DFT results

When an Al-on-Fe substitution (Al$_{Fe}$) in FeNi$_{3}$ (P6$_{3}$/mmc, #194) (1/6 substitution) is calculated with SevenNet-l3i5 (machine-learned potential), the substitution energy is -1.29 eV.